Computed values

Crystal, Functional, Remark, ΔrH(298 K) [kJ/mol]
gas-phase conversion of Mo(CH2CHCH2)4 to Mo(CH2CHCH2)3(SiH3) via silylation by SiH4 with release of CH3CHCH2, PBE0-D3(BJ)//ωB97X-D3(BJ), not checked against measurements, -9.0
gas-phase ligand exchange MoOCl3 + Al(N(CH3)2)3 → MoO(N(CH3)2)Cl2 + Al(N(CH3)2)2Cl, PW6B95-D3(BJ)//ωB97X-D3(BJ), not checked against measurements, -83.8